DFT results

Within HSE06@PBE, an ultrathin sheet of magnesium lead iodide MgPb3I8 [P2/m, #10] (1-layer slab) is found to have a theoretical band gap of 3.3 eV. Mg2TiSiO6 [R3, #146] was studied in DFT-LDA, where its theoretical band gap equals 3.3 eV.